Calculated properties

crystal	space group	system	functional	high-frequency dielectric constant with the band gap corrected to the HSE06 value	static dielectric constant ε0 with a scissor correction to the HSE06 gap
BeCd4Te5	I-4, #82	carriers: electrons	PBEsol, with the gap widened to HSE06's	7.2	10.2